Relaxed structures from a DFT study of CH2C(CH)CH2 adsorbed on Al-terminated NiAl(100)

They can include metastable forms and reference structures, such as a clean host or a free molecule. Learned potentials proposed many of the starting structures, and made any amorphous part.

A slab (Al48C4H5Ni36), relaxed in rev-vdW-DF2 with the first 48 atoms held:
93
Lattice="10.3862 0 0 -3.9947 9.5872 0 0 0 25" pbc="T T F"
Al 1.997 0.4 6
Al 5.992 1.198 6
Al -0.399 1.997 6
Al 3.595 2.796 6
Al 7.59 3.595 6
Al 1.198 4.394 6
Al 5.193 5.193 6
Al -1.198 5.992 6
Al 2.796 6.791 6
Al 6.791 7.59 6
Al 0.399 8.389 6
Al 4.394 9.188 6
Ni 0 0 7.44
Ni 3.995 0.799 7.44
Ni 7.989 1.598 7.44
Ni 1.598 2.397 7.44
Ni 5.593 3.196 7.44
Ni -0.799 3.995 7.44
Ni 3.196 4.794 7.44
Ni 7.19 5.593 7.44
Ni 0.799 6.392 7.44
Ni 4.794 7.19 7.44
Ni -1.598 7.989 7.44
Ni 2.397 8.788 7.44
Al 1.997 0.4 8.881
Al 5.992 1.198 8.881
Al -0.399 1.997 8.881
Al 3.595 2.796 8.881
Al 7.59 3.595 8.881
Al 1.198 4.394 8.881
Al 5.193 5.193 8.881
Al -1.198 5.992 8.881
Al 2.796 6.791 8.881
Al 6.791 7.59 8.881
Al 0.399 8.389 8.881
Al 4.394 9.188 8.881
Ni 0 0 10.321
Ni 3.995 0.799 10.321
Ni 7.989 1.598 10.321
Ni 1.598 2.397 10.321
Ni 5.593 3.196 10.321
Ni -0.799 3.995 10.321
Ni 3.196 4.794 10.321
Ni 7.19 5.593 10.321
Ni 0.799 6.392 10.321
Ni 4.794 7.19 10.321
Ni -1.598 7.989 10.321
Ni 2.397 8.788 10.321
Al 1.98 0.395 11.767
Al 5.985 1.193 11.775
Al -0.433 1.985 11.753
Al 3.593 2.814 11.767
Al 7.567 3.57 11.767
Al 1.197 4.43 11.753
Al 5.2 5.181 11.792
Al -1.184 6.023 11.767
Al 2.815 6.763 11.765
Al 6.805 7.588 11.792
Al 0.402 8.398 11.775
Al 4.427 9.181 11.765
Ni 1.536 2.438 13.13
Ni 2.465 8.743 13.125
Ni 3.972 0.814 13.188
Ni -0.823 4.01 13.154
Ni 7.245 5.556 13.203
Ni 0.008 0.006 13.291
Ni 7.923 1.532 13.293
Ni 5.562 3.132 13.32
Ni 3.193 4.784 13.292
Ni 0.833 6.478 13.293
Ni 4.791 7.192 13.322
Ni -1.55 8.043 13.321
Al 1.98 0.487 14.621
Al -0.416 2.047 14.566
Al 3.508 2.779 14.621
Al 7.608 3.569 14.607
Al 1.147 4.391 14.566
Al 5.246 5.167 14.604
Al -1.167 5.985 14.607
Al 6.836 7.551 14.603
Al 5.933 1.141 14.702
Al 2.809 6.751 14.678
Al 0.43 8.466 14.704
Al 4.436 9.191 14.678
C 1.513 9.379 16.179
C 2.595 7.17 16.748
C 2.684 8.597 16.657
C 3.967 9.227 16.748
H 4.901 0.196 17.008
H 7.941 0.717 16.951
H 1.594 6.774 16.952
H 3.397 6.655 17.29
H 4.751 8.686 17.291

A slab (Al48C4H5Ni36), relaxed in rev-vdW-DF2 with the first 48 atoms held:
93
Lattice="10.3862 0 0 -3.9947 9.5872 0 0 0 25" pbc="T T F"
Al 1.997 0.4 6
Al 5.992 1.198 6
Al -0.399 1.997 6
Al 3.595 2.796 6
Al 7.59 3.595 6
Al 1.198 4.394 6
Al 5.193 5.193 6
Al -1.198 5.992 6
Al 2.796 6.791 6
Al 6.791 7.59 6
Al 0.399 8.389 6
Al 4.394 9.188 6
Ni 0 0 7.44
Ni 3.995 0.799 7.44
Ni 7.989 1.598 7.44
Ni 1.598 2.397 7.44
Ni 5.593 3.196 7.44
Ni -0.799 3.995 7.44
Ni 3.196 4.794 7.44
Ni 7.19 5.593 7.44
Ni 0.799 6.392 7.44
Ni 4.794 7.19 7.44
Ni -1.598 7.989 7.44
Ni 2.397 8.788 7.44
Al 1.997 0.4 8.881
Al 5.992 1.198 8.881
Al -0.399 1.997 8.881
Al 3.595 2.796 8.881
Al 7.59 3.595 8.881
Al 1.198 4.394 8.881
Al 5.193 5.193 8.881
Al -1.198 5.992 8.881
Al 2.796 6.791 8.881
Al 6.791 7.59 8.881
Al 0.399 8.389 8.881
Al 4.394 9.188 8.881
Ni 0 0 10.321
Ni 3.995 0.799 10.321
Ni 7.989 1.598 10.321
Ni 1.598 2.397 10.321
Ni 5.593 3.196 10.321
Ni -0.799 3.995 10.321
Ni 3.196 4.794 10.321
Ni 7.19 5.593 10.321
Ni 0.799 6.392 10.321
Ni 4.794 7.19 10.321
Ni -1.598 7.989 10.321
Ni 2.397 8.788 10.321
Al 5.994 1.199 11.695
Al 4.396 9.172 11.728
Al 2 0.399 11.752
Al -0.383 2.031 11.784
Al 3.546 2.818 11.758
Al 7.595 3.602 11.783
Al 1.141 4.431 11.809
Al 5.189 5.203 11.752
Al 2.783 6.774 11.792
Al 6.864 7.539 11.77
Al 0.404 8.381 11.777
Al -1.183 5.969 11.863
Ni 8.01 1.564 13.133
Ni 5.534 3.204 13.114
Ni 4.875 7.196 13.144
Ni 6.408 9.528 13.114
Ni 3.999 0.829 13.162
Ni 2.414 8.797 13.223
Ni 1.562 2.458 13.303
Ni 3.103 4.783 13.305
Ni 7.201 5.45 13.415
Ni -1.464 8.02 13.37
Ni -1.038 3.865 13.535
Ni 0.836 6.603 13.46
Al 6.024 1.205 14.387
Al 1.951 0.428 14.534
Al 5.129 5.207 14.549
Al 1.082 4.45 14.589
Al 2.913 6.842 14.643
Al 6.833 7.576 14.566
Al 4.445 9.155 14.573
Al -0.419 1.851 14.653
Al 3.601 2.775 14.654
Al -1.186 5.995 14.67
Al 7.327 3.4 14.913
Al 0.466 8.639 14.881
C 6.555 1.953 16.246
H 7.342 1.233 16.533
C 5.248 1.503 16.62
C 4.108 2.426 16.627
C 4.954 0.043 16.785
H 3.222 2.011 17.127
H 4.367 3.405 17.051
H 1.842 9.065 17.121
H 0.11 9.452 17.461
